Simulation summary

| Formula | Space group | System | Functional | Result |
|---|---|---|---|---|
| rhombohedral AlLaO₃ | R3̄c | Si-for-O substitution | r²SCAN | Bader charge of the Si atom (defect charge -2) -1.81 e |
| Si₃N₄(0001) (beta phase) with surface concentrations of 6.0 × 10¹⁴ F/cm² and 6.0 × 10¹⁴ NH/cm² | - | top Si atom (originally bonded to 3 N and 1 F) carrying 1 acnac (the surface has 1 F fewer; acnac = 4-iminopent-2-en-2-olate), surface unit cell of 1.50 nm² | r2SCAN+rVV10 | Bader charge of the Si atom 3.23 e; total Bader charge of the ligands -0.80 e; outward displacement of the Si atom 0.05 Å; length of the Si atom's shortest bond to the surface 1.70 Å; number of the Si atom's remaining bonds to the surface 3 |